crystal; symmetry; case; functional; remark; result
a single Sb adatom on TiN(111), with a full layer of O in the places of the next N; -; -; r²SCAN+rVV10; "not checked against measurements; an idealized termination"; adsorption energy from the free atom (negative if bound) -0.641 eV
amorphous indium gallium zinc oxide with an atomic ratio of In:Ga:Zn = 2:3:1; -; O atom (bonded to 1 In and 2 Zn at 1.92 to 2.06 Å), sample 6, generated by quenching, no defect introduced; r²SCAN with semicore states; "such values missed their lab check; a learned potential made the glass"; quadrupole coupling C_Q of ¹⁷O 3.77 MHz
a-Ga-Zn-O (cation ratio Ga:Zn = 2:1); -; O atom (neighbours Ga at 1.83 Å (which has 4 O), Ga at 1.89 Å (4 O), Zn at 2.02 Å (4 O)), melt-quench model no. 1, without defects, 1 eV smearing, energy calibration from the experimental ZnO peak position; r²SCAN with a full core hole; "not checked against measurements; a learned potential made the glass"; "peak cross-section of the O K-edge absorption (1st of 3 peaks) 1.28 Mb; peak cross-section of the O K-edge absorption (2nd of 3 peaks) 0.45 Mb; peak cross-section of the O K-edge absorption (3rd of 3 peaks) 0.49 Mb"
V_O complex with 2 N replacing 2 neighboring O, near the a-HfO2/a-SiO2 interface; -; depth in a-HfO2 = 1.2 Å, relative to interface 1; HISS; "one site in one model; involves a charge at which two N have bonded as N2 or its anion; the defect moves or rebonds away from this site; a nearby site is lower; a lower state of another sort isn't counted; an unsure charge correction; the same calculation in HSE06 missed its lab check"; transition level above valence band of amorphous HfO2 (+5/0) 3.00 eV
TiSi; Pnma; Zr on Ti's site; RPBE on r²SCAN geometries; not checked against measurements; solution energy (against bulk Zr and bulk Ti) -0.08 eV
polar o-phase (Pca21) Hf0.5Zr0.5O2(001) with CoAl(110) top and bottom contacts shorted together; -; 8 cation planes thick, ordered alloy, CsCl-type CoAl strained to fit the film, abrupt single-domain model, polarization counted from cubic fluorite, polarized from bottom to top, with one O vacancy in the outermost layer at the bottom interface, one per 79 Å², neutral cell, planes counted from the interface that the polarization points away from; r²SCAN+rVV10; "not checked against measurements; the electrode is strained by up to 6.9%"; "out-of-plane polar cation-anion offset in cation plane 2 0.32 Å; out-of-plane polar cation-anion offset in cation plane 3 0.33 Å; out-of-plane polar cation-anion offset in cation plane 4 0.33 Å; out-of-plane polar cation-anion offset in cation plane 5 0.34 Å; out-of-plane polar cation-anion offset in cation plane 6 0.35 Å; out-of-plane polar cation-anion offset in cation plane 7 0.36 Å"
hydroxylated (-111) surface of monoclinic HfO2 with 2.3 terminal and 2.3 bridging OH groups per nm²; -; "Br atom (bonded to Si, and to Hf of the surface; one of 2 alike) of intact adsorbed SiBr4, surface coverage 0.76 nm⁻²"; PBEsol ΔSCF on r²SCAN+rVV10 geometries; "its lab check passed, but had no case like this; partly dissociated, with a bond stretched by over 18%; at best metastable, as a reacted form is lower"; core-level Br 3d5/2 binding energy (from the vacuum level of the adsorbate-free surface, calibrated to one measured line) 74.12 eV
O vacancy with added H and F near the interface of orthorhombic Hf0.5Zr0.5O2(100) on amorphous SiO2; -; in o-Hf0.5Zr0.5O2, 0.7 Å away from interface 1; TASK; "one site in one model; a metastable level in HSE06; its depth differs with its charge; the same calculation in HSE06 missed its lab check"; "transition level above valence band of orthorhombic Hf0.5Zr0.5O2 (+1/0) 2.30 eV; transition level above valence band of orthorhombic Hf0.5Zr0.5O2 (0/-1) 5.10 eV"
InP; -; migration of the Sc_In–Vac_In pair, path: the lowest for long-range travel, charge -3; DFT-r2SCAN; -; migration barrier 1.60 eV
near-interface interstitial O atom in the Al2O3-on-GaN(0001) stack; -; 5.9 Å into the GaN from interface 1, the Ga face, (0001), of GaN against Al2O3, bonded to 4 Ga at charge +2, bonded to 3 Ga + 1 N at charge 0; TASK; "one site in one model; includes a wider rearrangement of the stack; the defect moves or rebonds away from this site; the same calculation in HSE06 missed its lab check"; effective correlation energy U (charge +1) -0.10 eV
Ge (001) (2×1 phase, Cl-capped elsewhere); -; band of the rock of SiH3 bonded to Ge (2 modes per cell) at the reacting site after the step SiH4(g) → SiH3* + H* (at the two atoms of one dimer (bare Ge and bare Ge)), in-plane cell area of 2.6 nm²; DFT-PBEsol; the product may have lower forms; harmonic wavenumber (intensity-weighted mean) 477 cm-1
bare Ta(110); -; ordered monolayer of the thiol C7H8S (R-SH → RS* + ½ H2, R = benzyl), 4.35 molecules per nm², 2 per cell; rev-vdW-DF2; "this kind of calculation missed its lab check; such changes were mostly too negative; a packing with broken molecules is lower, so the layer may not last"; change in work function on coating -1.89 eV
bare β-Ga2O3(010); -; C atom (bonded to 2 C and O) of intact adsorbed hexafluoroacetylacetone (enol), coverage 0.73 per nm²; PBEsol ΔSCF on r²SCAN+rVV10 geometries; "its lab check passed, but had no case like this; the surface is metastable, as it has a lower form; at best metastable, as a reacted form is lower; a bond of the surface opens"; core-level C 1s binding energy (from the vacuum level of the adsorbate-free surface, calibrated to one measured line) 292.92 eV
interstitial O at the interface between SiO2 and Si0.5Ge0.5(001) strained to the Si lattice; -; on the a-SiO2 side, 2.4 Å from interface 1, bonds to Si: 2 at charge 0, 2 at charge -2; DFT-HSE06; "one site in one model; one charge is only metastable; includes a wider rearrangement of the stack; the defect moves or rebonds away from this site; not converged with the cell's size; its depth differs with its charge; this method missed its lab check; includes rebonding"; mass-weighted displacement ΔQ between the charge states (0/-2) 16.8 amu^½ Å
transition state for nitrogen diffusion into stepped iridium(211); -; N coverage 9.6 nm⁻² (7 per cell), least strongly bound atom between its lowest-energy surface and subsurface (depth ≤ 2.15 Å) sites, others stay on the surface; rev-vdW-DF2; -; "vibrational frequency of N in the fixed host (lower of two modes across the path) 563 cm⁻¹; vibrational frequency of N in the fixed host (higher of two modes across the path) 701 cm⁻¹"
zinc-blende GaAs; F-43m; Pt on Ga's site, charge +1, spin 1, about Cs symmetry, nucleus: Pt with 4 As at 2.42 to 2.44 Å, part of the defect and with the most spin; r²SCAN on HSE06 geometries; "the ground state is unsure; sensitive to the k-mesh"; net spin on the atom (in its Voronoi cell) 0.587 electrons
InSb:Si (F-43m, N_Si = 2.3×10²⁰ cm⁻³, 1.56% of In sites); -; periodic doping, neutral charge state, lattice vectors held at pristine r2SCAN+rVV10 values, SOC off; TASK on r²SCAN geometries; not checked against measurements; calculated band gap of the undoped host 0.403 eV
fluorinated monoclinic ZrO2(-111), with 18.0 F per nm²; -; ligand transfer F* + Ga(CH3)3 → CH3* + GaF(CH3)2, which hands CH3 to a top Zr atom (originally bonded to 5 F and 3 O), 1.33 nm² cell; rev-vdW-DF2//r²SCAN+rVV10; "r2SCAN+rVV10 missed its lab check on barriers; a lower path may exist; a more strongly bound state lies off this path; the starting site has a lower form; the surface is metastable, as it has a lower form"; overall barrier (largest rise from any state to a later one, desorption included) 1.35 eV
Bi-for-Ta substitution in amorphous TaB2; -; sample mean, one value per site; RPBE on r²SCAN geometries; "not checked against measurements; a learned potential made the glass; some hops differ from the host atom's; sites were chosen for an easy hop of the host's atom"; binding energy to a neighbouring Ta vacancy (positive if they attract) 0.75 eV
NiN adsorbed on Al-terminated Ni2Al3(10-11); -; -; optB88-vdW//rev-vdW-DF2; the same calculation in rev-vdW-DF2 missed its lab check; formation energy (against Ni(s), NH3(g) and H2(g)) 0.17 eV
theta-Al2O3; #12; hafnium–hafnium defect pair (Hf_Al–Hf_Al), ground-state structure at each charge state q; DFT-r2SCAN; "the supercell may bias an open shell's anisotropy; not checked against measurements"; "lowest principal value of the elastic dipole (positive if it expands the crystal) (charge +1, Fermi level at the valence band top) 25.6 eV; middle principal value of the elastic dipole (positive if it expands the crystal) (charge +1, Fermi level at the valence band top) 27.3 eV; highest principal value of the elastic dipole (positive if it expands the crystal) (charge +1, Fermi level at the valence band top) 32.3 eV"
reaction Ti(CH3)(Cp)* → Ti(CH3)* + (Cp)* on Si/Ti-terminated C54-TiSi2(131) (axes a < b < c); -; -; r²SCAN+rVV10//rev-vdW-DF2; "the same calculation in rev-vdW-DF2 missed its lab check; the saddle has no imaginary mode on a rigid slab; the surface itself rearranges; the barrier may be too low, as DFT didn't follow the whole path; a much lower path may exist; DFT didn't follow the whole path"; activation barrier from the adsorbed reactant 1.85 eV
gas-phase ligand exchange between InCl3 and SiF4 to form InCl2F and SiClF3; -; -; CCSD(T)//ωB97X-D3(BJ); not checked against measurements; reaction enthalpy at 298 K 116.5 kJ/mol
In2O3 with an amorphous structure; -; "In atom (bonded to 6 O; 3.60 Å from the defect) at interstitial H (charge +1; as a hydroxyl; nearest metals In at 2.4 Å, In at 2.4 Å, In at 2.5 Å, In at 2.7 Å and In at 3.5 Å)"; DFT-r2SCAN; "not checked against measurements; a learned potential made the glass; the structure isn't a minimum in HSE06; without the cell's charged background, about 0.2 eV higher per unit of positive charge; with the core hole its sign may differ"; "initial-state In 1s binding-energy shift (relative to its element's mean in the defect-free film) 0.12 eV; initial-state In 1s binding-energy shift (relative to the same atom without the defect) 0.07 eV"
the gas-phase ligand exchange AlHCl2 + BH3 → AlH2Cl + BH2Cl; -; -; collision-limit rate theory on ωB97M-V//ωB97X-D3(BJ); "not checked against measurements; no saddle was found, and the real rate may be far lower; the pair may be trapped as a complex"; "log10 of an upper bound on the rate constant in cm³ molecule⁻¹ s⁻¹ (100 °C, high-pressure limit) -16.9; log10 of an upper bound on the rate constant in cm³ molecule⁻¹ s⁻¹ (200 °C, high-pressure limit) -15.2; log10 of an upper bound on the rate constant in cm³ molecule⁻¹ s⁻¹ (300 °C, high-pressure limit) -14.0; log10 of an upper bound on the rate constant in cm³ molecule⁻¹ s⁻¹ (400 °C, high-pressure limit) -13.2"
N on Te's site beside N on Te's site in the same plane in free-standing monolayer 2H-MoTe2; -; -; rev-vdW-DF2; "a lower bound, as the guest's own compounds aren't counted; not checked against measurements"; "formation energy when neutral (Mo-rich, with N from N2 gas) 0.61 eV; formation energy when neutral (Te-rich, with N from N2 gas) 1.14 eV"
hydroxylated α-cristobalite SiO2(101) (single silanols, 4.9 OH/nm²); -; gain peak (mostly the bend of OH bonded to Hf and Si) in the infrared difference spectrum (after less before, reacting groups only, field normal to the surface, 20 cm-1 line width) of the step Al-O-H* + HfCl4 → Al-O-HfCl3* + HCl (earlier: AlMe3 monomer binds at O-H and loses Me as CH4, then H2O replaces the grafted group's Me with OH, releasing CH4 (twice)), in-plane cell area of 1.6 nm²; r²SCAN+rVV10; "not checked against measurements; the product may have lower forms"; infrared intensity gained (per cell, as that of one line of the same height) 82 km/mol
rutile GeO2; P42/mnm; Tc on Ge's site, charge +2, spin 1/2, about D2h symmetry, nucleus: O with 1 Tc at 1.88 Å and 2 Ge at 1.96 Å, 1.88 Å from the atom with the most spin, mean of 2 alike; DD-PBE0 on HSE06 geometries; -; "isotropic ¹⁷O hyperfine coupling a 1.72 MHz; axial ¹⁷O hyperfine coupling b (A∥ = a + 2b) 1.78 MHz; quadrupole coupling eQVzz/h of ¹⁷O 3.86 MHz; net spin on the atom (in its Voronoi cell) -0.011 electrons"
an SnS-type monolayer of Ge2SSe (Ge and S above, Ge and Se below); -; in a form with no polar shift, on its own relaxed lattice; DFT (LDA); not checked against measurements; energy relative to the polar form 38.88 meV per 4-atom cell
B_i in amorphous Ru50Zr50; -; relaxation started from the biggest holes in the network, averaged over sites; DFT-r2SCAN; a learned potential made the glass; "Bader charge of B (at rest) -0.97 e; Bader volume of B (at rest) 11.5 Å³; magnetic moment of B (at rest) 0 μB; distance from B to its nearest atom (at rest) 2.10 Å"
In substituting for P near the interface between Al2O3 and In-terminated InP(001); -; 4.7 Å into the InP from interface 2, the lower cation-terminated (001) face of InP against Al2O3, at a site bonded to 4 In; DFT-HSE06; "one site in one model; this method missed its lab check"; isotropic In-115 hyperfine coupling of the atom with the most spin (charge state +1) -153.4 MHz
amorphous Ga-Zn oxide (Ga:Zn = 1:5); -; "Zn atom (bonded to 4 O; 3.37 Å from the defect) at an O vacancy (charge 0; the missing O was bonded to 2 Ga and 1 Zn; nearest metals Ga at 1.6 Å, Ga at 1.8 Å, Zn at 2.5 Å, Zn at 3.0 Å and Zn at 3.4 Å)"; DFT-r2SCAN; "not checked against measurements; a learned potential made the glass; with the core hole its sign may differ"; "initial-state Zn 1s binding-energy shift (relative to its element's mean in the defect-free film) -0.35 eV; initial-state Zn 1s binding-energy shift (relative to the same atom without the defect) 0.08 eV"